First-principles data

Crystal, Space group, Theory, Result
BaIrSn, P4/nmm, r²SCAN+rVV10, density 8.88 g/cm^3; E_compound − E_competing phases 73 meV per atom; cohesive energy E_c 4.94 eV/atom; density of states at the Fermi level 0.67 per eV per atom
triclinic Ca4Pb4Mg4W3TeO24, P1, r²SCAN+rVV10, density 7.38 g/cm^3; E_compound − E_competing phases 19 meV per atom; cohesive energy E_c 5.59 eV/atom